Calculated properties

r²SCAN+rVV10 gives Na2LiBe3As3 (space group P3m1) a bulk modulus of 50 GPa.